DFT results

Task: estimate the r2SCAN+rVV10 result for a (1 0 -1)-oriented Nb$_{2}$S$_{9}$ surface [P-1, No. 2] (outermost layer S, subsurface S, S, S, S, S and 2 S).
Answer: isotropic part of the surface stress tensor (positive for tension) 0.1 N/m

Q: What does r²SCAN give for a (1 0 0)-oriented Cu3Au-type NaPb$_{3}$ surface (outermost layer half a layer of NaPb, subsurface 2 Pb)?
A: The isotropic part of the surface stress tensor (positive for tension) is 0.4 N/m.

Task: estimate the r²SCAN result for a (1 1 1)-oriented L21 Co$_{2}$MnSb surface (outermost layer half a layer of Mn, subsurface Co).
Answer: isotropic part of the surface stress tensor (positive for tension) 0.2 N/m

Q: What does r²SCAN give for a (1 0 0)-oriented La$_{4}$N$_{2}$S$_{3}$ surface [Pnnm, No. 58] (outermost layer half a layer of S, subsurface N)?
A: The isotropic part of the surface stress tensor (positive for tension) is 0.6 N/m.

Q: What does r²SCAN give for a (1 0 0)-oriented Nb$_{6}$Co$_{16}$Si$_{7}$ G phase surface (outermost layer half a layer of Si, subsurface Nb)?
A: The isotropic part of the surface stress tensor (positive for tension) is 2.1 N/m.

Task: estimate the r²SCAN result for the (001) surface of UOSe [P4/nmm] (ending in Se over U).
Answer: isotropic part of the surface stress tensor (positive for tension) 3.1 N/m

Task: estimate the r²SCAN result for a (0001)-oriented AlB2-type BaGa$_{2}$ surface (outermost layer half a layer of Ba, subsurface 2 Ga).
Answer: isotropic part of the surface stress tensor (positive for tension) 0.1 N/m

Q: What does r²SCAN give for the (201) surface of TcP3 [Pnma] (ending in P over P, P and P)?
A: The isotropic part of the surface stress tensor (positive for tension) is 1.4 N/m.

Q: What does r²SCAN give for a (0001)-oriented LaNi$_{2}$Si surface [R-3m, No. 166] (outermost layer half a layer of La, subsurface Ni)?
A: The isotropic part of the surface stress tensor (positive for tension) is 0.3 N/m.

Task: estimate the r²SCAN result for a (1 0 0)-oriented rutile-type iridium oxide surface (outermost layer O, subsurface Ir).
Answer: isotropic part of the surface stress tensor (positive for tension) 2.4 N/m

Task: estimate the r²SCAN result for a (1 0 0)-oriented c-boron arsenide surface (outermost layer half a layer of As, subsurface B).
Answer: isotropic part of the surface stress tensor (positive for tension) 1.6 N/m

Q: What does r²SCAN give for a (11-20)-oriented ordered Mg$_{0.5}$Zn$_{0.5}$S surface [P3m1, No. 156] (outermost layer MgZnS$_{2}$, subsurface MgZnS$_{2}$)?
A: The isotropic part of the surface stress tensor (positive for tension) is 0.2 N/m.

Q: What does r²SCAN give for a (0 1 0)-oriented Zn$_{3}$TeS$_{2}$ surface [Cc, No. 9] (outermost layer ZnTeS, subsurface Zn)?
A: The isotropic part of the surface stress tensor (positive for tension) is 0.4 N/m.

Task: estimate the r²SCAN result for a (1 0 0)-oriented Sr$_{2}$Ca$_{3}$Ag$_{2}$ surface [C2/m, No. 12] (outermost layer half a layer of Ca, subsurface Ca and SrAg).
Answer: isotropic part of the surface stress tensor (positive for tension) 0.4 N/m

Task: estimate the r2SCAN+rVV10 result for a (0 0 1)-oriented BaLaBi$_{2}$S$_{6}$ surface [P2$_{1}$/c, No. 14] (outermost layer Bi (out of BiS), subsurface S, S (out of BiS), Ba, S, LaS, S, Bi, S, S, Bi, S, LaS, S, Ba and BiS).
Answer: isotropic part of the surface stress tensor (positive for tension) 0.7 N/m

Task: estimate the r²SCAN result for the (111) surface of C15 CaPt2 [Fd-3m] (ending in half a plane of Pt over Ca).
Answer: isotropic part of the surface stress tensor (positive for tension) 2.4 N/m

Task: estimate the r2SCAN+rVV10 result for a (1 0 0)-oriented AuP$_{10}$ surface [P-1, No. 2] (outermost layer 2 P, subsurface 2 P and AuP).
Answer: isotropic part of the surface stress tensor (positive for tension) -0.3 N/m

Task: estimate the r²SCAN result for the (010) surface of YAlSi [Cmcm] (ending in Y over Si).
Answer: isotropic part of the surface stress tensor (positive for tension) 1.0 N/m

Task: estimate the r²SCAN result for a (1 1 -1)-oriented LaCuS$_{2}$ surface [P2$_{1}$/c, No. 14] (outermost layer S, subsurface Cu).
Answer: isotropic part of the surface stress tensor (positive for tension) -0.4 N/m

Task: estimate the r²SCAN result for a (0 0 1)-oriented Sc$_{2}$Zn$_{3}$ surface [Cmcm, No. 63] (outermost layer Sc$_{2}$Zn$_{3}$, subsurface Sc$_{2}$Zn$_{3}$).
Answer: isotropic part of the surface stress tensor (positive for tension) 1.0 N/m

Q: What does r²SCAN give for a (0 2 1)-oriented Hf$_{5}$B$_{6}$ surface [Cmmm, No. 65] (outermost layer half a layer of Hf, subsurface Hf, Hf and B)?
A: The isotropic part of the surface stress tensor (positive for tension) is 2.6 N/m.

Q: What does r²SCAN give for a (0 0 1)-oriented stannite-type copper magnesium tin sulfide surface (outermost layer half a layer of Cu, subsurface 2 S)?
A: The isotropic part of the surface stress tensor (positive for tension) is -0.1 N/m.

Task: estimate the r²SCAN result for a (0 0 1)-oriented SrCu$_{9}$Sn$_{4}$ surface [I4/mcm, No. 140] (outermost layer half a layer of Sr, subsurface 2 Cu).
Answer: isotropic part of the surface stress tensor (positive for tension) 0.8 N/m

Task: estimate the r²SCAN result for a (0 0 1)-oriented ZrRhSi surface [Pnma, No. 62] (outermost layer Zr, subsurface Si).
Answer: isotropic part of the surface stress tensor (positive for tension) 1.5 N/m

Task: estimate the r²SCAN result for a (2 4 1)-oriented CaAg$_{2}$F$_{4}$ surface [Cmmm, No. 65] (outermost layer 2 F, subsurface CaAg$_{2}$).
Answer: isotropic part of the surface stress tensor (positive for tension) 0.1 N/m

Q: What does r²SCAN give for a (0 0 1)-oriented Ca$_{6}$Al$_{2}$O surface [C2/m, No. 12] (outermost layer Ca, subsurface Al)?
A: The isotropic part of the surface stress tensor (positive for tension) is 0.5 N/m.

Task: estimate the r²SCAN result for a (1 0 0)-oriented lutetium nickelate surface [Imma, No. 74] (outermost layer half a layer of O, subsurface LuNiO).
Answer: isotropic part of the surface stress tensor (positive for tension) 2.6 N/m

Task: estimate the r²SCAN result for the (110) surface of Bi2CuO4 [P4/ncc] (ending in half a plane of Bi over 2 O).
Answer: isotropic part of the surface stress tensor (positive for tension) 0.0 N/m

Q: What does r²SCAN give for a (0 0 1)-oriented Sr$_{5}$Mo$_{2}$N$_{7}$ surface [P-1, No. 2] (outermost layer Mo, subsurface N)?
A: The isotropic part of the surface stress tensor (positive for tension) is -0.2 N/m.

Q: What does r²SCAN give for a (1 1 2)-oriented CaAuZnSi$_{2}$ surface [I-4m2, No. 119] (outermost layer Si, subsurface CaAuZn)?
A: The isotropic part of the surface stress tensor (positive for tension) is 1.6 N/m.

Task: estimate the r2SCAN+rVV10 result for a (01-12)-oriented antimony selenide surface [R-3c, No. 167] (outermost layer Se, subsurface Sb).
Answer: isotropic part of the surface stress tensor (positive for tension) 0.2 N/m

Task: estimate the r²SCAN result for a (2 0 -1)-oriented monoclinic barium bismuthate surface [C2/m, No. 12] (outermost layer half a layer of Bi, subsurface O).
Answer: isotropic part of the surface stress tensor (positive for tension) 0.7 N/m